| crystal | method | log10 of the contact resistivity in Ω cm² |
|---|---|---|
| B for Si in plane 4 (site 1, with 4 Si as neighbours) at a contact of amorphous Ti0.50Si0.50 on Si, sample 1 | a tunnelling model on r²SCAN (VASP, relaxed, k points: 4) | -9.22 |
| P for Ge in the film (site 6, with 7 Ti, 1 Ge and 1 Si as neighbours) at a contact of amorphous Ti0.50(Si,Ge)0.50 on Si0.5Ge0.5, sample 4 | a tunnelling model on HSE06+SOC | -8.66 |
| B for Ge in plane 2 (site 3, with 1 Ge and 3 Si as neighbours) at a contact of amorphous Ti0.33(Si,Ge)0.67 on Si0.5Ge0.5, sample 1 | a tunnelling model on HSE06+SOC | -9.38 |